Simulation summary

1. LuY intermetallic (R-3m, No. 166), (10-10) face, 7.0 Å film: GGA-PBE density of states within about 0.2 eV of the Fermi level 1.931 states/eV per atom
2. hcp Lu: GGA-PBEsol density of states within about 0.2 eV of the Fermi level 1.638 states/eV per atom, mean Fermi velocity 3.048 10⁵ m/s
3. zirconium titanium nitride (ZrTiN₂) (R-3m, No. 166), (11-20) face, 9.3 Å film: GGA-PBEsol density of states within about 0.2 eV of the Fermi level 0.371 states/eV per atom
4. Ti2PBr (P-6m2), (11-20) surface, 5.1 Å film: GGA-PBE density of states within about 0.2 eV of the Fermi level 0.975 states/eV per atom
5. AlB2-type YB₂ (P6/mmm, No. 191): r²SCAN density of states within about 0.2 eV of the Fermi level 0.283 states/eV per atom, mean Fermi velocity 6.582 10⁵ m/s
6. barium iridium phosphide (BaIr₂P₂) (I4/mmm, No. 139), (101) face, 7.5 Å film: GGA-PBEsol density of states within about 0.2 eV of the Fermi level 0.261 states/eV per atom
7. Cd₂SeTe(100) surface (P4/nmm, No. 129), 6.3 Å film: GGA-PBEsol (remark: doubtful) density of states within about 0.2 eV of the Fermi level 0.365 states/eV per atom
8. orthorhombic PtSi (Pnma), (001) surface, 9.0 Å film: GGA-PBEsol density of states within about 0.2 eV of the Fermi level 0.432 states/eV per atom
9. TiMoGe2Si2 (F222), (110) surface, 8.4 Å film: GGA-PBE density of states within about 0.2 eV of the Fermi level 0.578 states/eV per atom
10. W(110) surface (Im-3m, No. 229), 6.7 Å film: vdW-DF-cx density of states within about 0.2 eV of the Fermi level 0.900 states/eV per atom
11. KHg₂ intermetallic (Imma, No. 74), (110) face, 8.6 Å film: GGA-PBEsol (remark: doubtful) density of states within about 0.2 eV of the Fermi level 0.384 states/eV per atom
12. manganese titanium selenide (MnTiSe₃) (R3m, No. 160), freestanding sheet, 3 layers: rev-vdW-DF2 (remark: not the ground state) density of states within about 0.2 eV of the Fermi level 0.652 states/eV per atom, spin polarisation near the Fermi level 48.68 %, largest spin moment on one atom 3.890 μB